Calculated properties

PBE+D3(BJ) predicts that NbReS2Se2 [R3m] (+3% biaxial strain in the (0001) plane) has a cell parameter a of 3.418 Å, a cell length c of 34.80 Å, a calculated density of 7.091 g/cm3, an average nearest-neighbor distance ⟨d_NN⟩ of 2.487 Å, a shortest S–neighbor distance in the first coordination shell of 2.414 Å and a longest S–neighbour distance in the first coordination sphere of 2.475 Å.